First-principles data

- ordered GaAs$_{0.4}$Sb$_{0.6}$ (space group #119): LDA volume per atom 25.5 Å^3/atom
- Zn$_{7}$S$_{6}$Te (space group #44): HSE06 volume per atom 21.1 Å^3/atom
- Rb2SF4Br2 (space group I4/mmm): vdW-DF3-opt2 volume per atom 24.2 Å^3/atom
- VAu (space group #123): MACE-MPA-0 (machine-learned potential) volume per atom 15.8 Å^3/atom